Calculated properties

transition-state theory on r2SCAN+rVV10 predicts that one Cu adatom on Cu(100) with substitutional Ta at x = 0.25 in the first atomic layer (remark: not checked against measurements; a lower route may have been missed; the adatom is partly embedded, or the surface buckles under it; the added element's arrangement is assumed) has a rate constant k$_{hop}$(25 °C) per path, easiest direction of 110 s⁻¹, a rate constant k$_{hop}$(100 °C) per path, easiest direction of 14000 s⁻¹, a rate constant k$_{hop}$(250 °C) per path, easiest direction of 3.9e+06 s⁻¹ and a rate constant k$_{hop}$(400 °C) per path, easiest direction of 8.6e+07 s⁻¹.